Calculated properties

Experiment gives Al2O3 (phase not stated) a mean surface energy of 0.905 J/m² (face). the θ-Al2O3(100) surface in #12 (17.4 Å film) was studied in MACE-MPA-0 (machine-learned potential), where its γ_surf equals 0.63 J/m².
the LuScNi2Sb2(11-20) surface in #160 (8.6 Å film) was studied in PBEsol, where its γ_surf equals 1.55 J/m².
In experiments on Sn (I41/amd), the mean surface energy is 0.68 J/m² (polycrystal). The (100) surface of Sn in Imma (5.8 Å film) was studied in PBEsol (remark: doubtful: it includes the strain energy of another functional's geometry), where its γ_surf equals 0.47 J/m².
the Ga2AlPAs2(11-20) surface in #156 (4.0 Å film) was studied in PBEsol+D3 (remark: doubtful: it includes the strain energy of another functional's geometry), where its γ_surf equals 0.81 J/m².